HSE06 hybrid DFT gives sulfur replacing oxygen adjacent to fluorine replacing oxygen in alpha-quartz O2Si (μ_tot(q = 0) = 1 μB, μ_tot(q = -1) = 0 μB, q = 0 in a metastable atomic configuration) (remark: it has rearranged away from the named sites; one charge is never the lowest (negative U); such energies were too low in their lab check) a photon energy of vertical emission on electron capture at charge 0, if radiative of 0.16 eV, a vertical photoionization energy for electron emission from charge state -1 of 5.28 eV, a vertical emission energy for radiative hole capture at charge state -1 of 2.54 eV and a vertical photoionization energy for hole emission from charge state 0 of 7.66 eV.
RPBE gives a single Hf adatom at an A step (with a square microfacet) of Ti(0001) (remark: the same calculation in r2SCAN+rVV10 missed its lab check on barriers) a ledge diffusion barrier, hopping at the foot of the step of 0.462 eV, an E_a for step descent by hopping (initial state at the upper step edge) of 1.473 eV and a push-out barrier for step descent, from the upper edge of 0.504 eV.
r2SCAN meta-GGA predicts that an O atom (bonded to 2 In and 2 Zn; 3.45 Å from the defect) at interstitial H (charge +1; as a hydroxyl; nearest metals Zn at 2.2 Å, Zn at 2.5 Å, In at 2.6 Å, In at 2.6 Å and In at 2.8 Å) in amorphous In-Zn-O with In:Zn = 1:2 (remark: such values missed their lab check; a learned potential made the glass) has a C_Q (e²qQ/h) of ¹⁷O of 2.78 MHz and an electric field gradient asymmetry parameter of 0.69.
harmonic transition-state theory on r2SCAN+rVV10//rev-vdW-DF2 gives the reaction (CH3)2NNH2* → N(CH3)2* + NH2* on Ru(0001) precovered with 3.1 Me-amd per nm² (1.59 nm² cell, Me-amd: N,N'-dimethylacetamidinate) (remark: the same calculation in rev-vdW-DF2 missed its lab check on clean surfaces' barriers; the barrier may be too high, as the path starts above the reactants' lowest state; may be too fast, as any rise to the separated fragments isn't counted) a 200 °C forward rate constant, log10(k/s⁻¹) of 1.2, a 300 °C forward rate constant, log10(k/s⁻¹) of 3.2, a 400 °C forward rate constant, log10(k/s⁻¹) of 4.5 and a decadic logarithm of the reactive sticking coefficient at 300 °C in the absence of blocking by the layer of -9.5.
LAK on r2SCAN geometries gives a Ga atom (bonded to 4 O at 1.81 to 1.89 Å) (the higher in coupling of 2 such) in amorphous Ga-Zn-O with Ga:Zn = 1:1 (melt-quench model no. 5, without defects) (remark: such values missed their lab check; a learned potential made the glass) a nuclear quadrupole coupling constant C_Q of ⁷¹Ga of 11.2 MHz.
TASK on r2SCAN geometries predicts that wurtzite CdS (P6₃mc) containing 1.2×10²¹ cm⁻³ of Br on the S site (6.25% substitution) (neutral dopants in a periodic supercell, lattice constants fixed at the undoped r2SCAN+rVV10 values, without SOC) (remark: the same calculation in HSE06 missed its lab check) has a ΔE_BM (pristine host, rigid-band model, equal electron density) of 1.312 eV, a rigid-band conductivity effective mass of the pure host at the same free-electron density of 0.530 m_e and a bare plasma frequency ω_p of the pristine host under rigid-band n-type doping to the same carrier density of 1.80 eV.
r2SCAN meta-GGA predicts that substitutional Fe on the Al site at a mixed-type threading dislocation with b = a + c in AlN (P63mc, hexagonal) (Burgers vector b = 1/3⟨11-23⟩, ξ ∥ [0001], glide plane (1-100), most stable core structure found, defect spacing of 10.0 Å along the dislocation line) (remark: this method missed its lab check in Si; may not be converged with the cell's size) has a segregation energy to the dislocation with E_F at VBM + 0.9 eV, sign chosen so that positive means attraction of 1.62 eV and a segregation energy to the dislocation with E_F at VBM + 3.58 eV, sign chosen so that positive means attraction of 2.01 eV.
r2SCAN+rVV10//rev-vdW-DF2 predicts that the reaction CHOH* → HCO* + H* on N-terminated ε-TaN(10-11) (remark: not checked against measurements) has a ΔE_r (each adsorbed species calculated separately) of -2.16 eV.
r2SCAN+rVV10//rev-vdW-DF2 gives solid Gd(hmds)(C10H9)2 (C10H9 has SMILES Cc1cc2cccc[c-]2c1) (molecular solid crystallizing in P21/c, primitive cell containing 4 formula units) (remark: the same calculation in rev-vdW-DF2 missed its lab check on differences between like compounds) an electronic sublimation energy (no vibrational corrections) of 151.9 kJ/mol and a sublimation enthalpy at 298 K, estimated as the static lattice energy magnitude minus 2RT of 146.9 kJ/mol.
r2SCAN with half a core hole predicts that the O atom (of those within 4 Å) whose 1s level changes most at an O vacancy (charge 0) in amorphous In-Ga-Zn oxide (In:Ga:Zn = 4:1:1) (remark: such values missed their lab check; a learned potential made the glass; some sites may ionize in a larger cell; some sites aren't minima in HSE06; some sites include a lasting rearrangement of the glass) has a photon energy at which the O K-edge absorption cross-section rises to 0.25 Mb (mean of the 3 sites where the absorber is bonded to 3 In, 1 eV broadening, calibrated on the experimental ZnO peak) of 530.81 eV, an average O K-edge NEXAFS onset energy (3 sites each bonded to 3 In and 1 Zn, 0.25 Mb cross-section criterion, 1 eV broadening, aligned using the experimental ZnO peak) of 530.78 eV, a photon energy at which the O K-edge absorption cross-section rises to 0.25 Mb (mean of the 6 sites where the absorber is bonded to 4 In, 1 eV broadening, calibrated on the experimental ZnO peak) of 530.98 eV, an O K-edge XAS centroid (528–548 eV, 1 eV broadening, calibrated to the measured ZnO peak, averaged over 25 sites) of 538.44 eV, a center of gravity of the O K-edge absorption spectrum between 528 and 548 eV (broadened by 1 eV, calibrated against the measured peak of ZnO, lowest of 25 sites) of 537.54 eV and a center of gravity of the O K-edge absorption spectrum between 528 and 548 eV (broadened by 1 eV, calibrated against the measured peak of ZnO, highest of 25 sites) of 539.01 eV.
HSE06 on r2SCAN geometries gives an O atom (bonded to 2 In and 2 Zn; 3.29 Å from the defect) at an O vacancy (charge 0; the missing O was bonded to 2 In and 2 Zn; nearest metals In at 1.6 Å, In at 1.9 Å, Zn at 2.3 Å, Zn at 2.7 Å and Zn at 2.9 Å) in amorphous 5:1:6 indium-gallium-zinc oxide (remark: such values missed their lab check; a learned potential made the glass) a C_Q (e²qQ/h) of ¹⁷O of -2.21 MHz.
LAK on r2SCAN geometries gives an O atom (bonded to 4 In at 2.20 to 2.33 Å) in amorphous In-Zn-O with In:Zn = 2:1 (melt-quench model no. 4, without defects) (remark: such values missed their lab check; a learned potential made the glass) a C_Q (e²qQ/h) of ¹⁷O of -1.80 MHz.